Simulation summary

With DFT (r2SCAN), we obtain for C diffusing interstitially in rocksalt MgO (path: the lowest for long-range travel, charge 0) (remark: the supercell may bias an open shell's anisotropy; not checked against measurements) a migration barrier at a hydrostatic volume change of -1.5% of 2.917 eV, a migration barrier at a hydrostatic volume change of +1.5% of 2.890 eV, a migration barrier at -2% biaxial strain in the (001) plane in the most favourable orientation of 2.723 eV, a migration barrier at +2% biaxial strain in the (001) plane in the most favourable orientation of 2.600 eV, a migration barrier at -1% strain under uniaxial stress along [110] in the most favourable orientation of 2.900 eV and a migration barrier at +1% strain under uniaxial stress along [110] in the most favourable orientation of 2.811 eV.
Calculations on Ti migration by the vacancy mechanism in HfO2 (Pca21) (path: the lowest for long-range travel along one line, on Hf's site, paired with a vacancy of Hf, charge -4) with DFT (r2SCAN) (remark: a rival form or path lies close; not checked against measurements) yield a migration barrier at a hydrostatic volume change of -1.5% of 2.347 eV, a migration barrier at a hydrostatic volume change of +1.5% of 2.507 eV, a migration barrier at -2% biaxial strain in the (001) plane of 2.151 eV, a migration barrier at -1% strain under uniaxial stress along [100] of 2.429 eV and a migration barrier at +1% strain under uniaxial stress along [100] of 2.457 eV.
With DFT (r2SCAN), we obtain for V_Al-mediated Si_Al diffusion in B3 AlAs (path: the lowest for long-range travel, charge -2) (remark: not checked against measurements) a migration barrier at a hydrostatic volume change of -1.5% of 2.337 eV, a migration barrier at a hydrostatic volume change of +1.5% of 2.362 eV, a migration barrier at -2% biaxial strain in the (001) plane in the most favourable orientation of 2.136 eV, a migration barrier at +2% biaxial strain in the (001) plane in the most favourable orientation of 2.245 eV, a migration barrier at -1% strain under uniaxial stress along [110] in the most favourable orientation of 2.297 eV and a migration barrier at +1% strain under uniaxial stress along [110] in the most favourable orientation of 2.335 eV.
Calculations on C diffusing interstitially in hexagonal La2O3 (path: the lowest for long-range travel within one plane, charge -2) with DFT (r2SCAN) (remark: a rival form or path lies close; not checked against measurements) yield a migration barrier at a hydrostatic volume change of -1.5% of 2.001 eV, a migration barrier at a hydrostatic volume change of +1.5% of 1.898 eV, a migration barrier at -2% biaxial strain in the (001) plane of 1.651 eV, a migration barrier at +2% biaxial strain in the (001) plane of 2.181 eV, a migration barrier at -1% strain under uniaxial stress along [100] in the most favourable orientation of 1.904 eV and a migration barrier at +1% strain under uniaxial stress along [100] in the most favourable orientation of 1.906 eV.